Calculated properties

compound  space group  system  method  remark  result
PbZn4SSe4  I-4m2  -  DFT-r2SCAN  -  formation energy -0.7 eV atom⁻¹
ZnNbVO6  Cm  uniaxially strained by -2% along [100]  DFT-PBEsol  doubtful  electron effective mass 2.41 m_e
ZrTi2N  Cmmm  -  MS-B86bl  -  atomic volume 15 Å³ per atom
Bi2OTe2  P4/nmm  at p = 2 GPa  rev-vdW-DF2  -  lattice parameter along the a axis 4.180 Å; unit cell dimension c 15.69 Å; density 8.349 g/cm³; mean nearest-neighbour distance 2.719 Å; mean first-shell distance at the Te site 3.028 Å
WRu4  I4/m  -  DFT-PBEsol  -  mean density of states in a window of roughly ±0.2 eV centred on EF 1.021 states/eV per atom; G_Hill 174.4 GPa; polycrystalline Young's modulus (Hill) 446.0 GPa; C11 533.2 GPa; C12 217.1 GPa; C13 258.3 GPa
ferroelectric thiourea (CH4N2S)  -  at p = 1 GPa  r²SCAN0  -  calculated band gap 5.4 eV
MoTeSe  Pmn2_1  -  DFT-r2SCAN  -  formation energy -0.2 eV atom⁻¹
W2AlC  P63/mmc  +1.12% shear strain between [11-20] and [0001]  DFT-HSE06  -  mean density of states in a window of roughly ±0.2 eV centred on EF 0.410 states/eV per atom; energy relative to the unstrained structure 0.769 meV/atom; stress in shear 1.651 GPa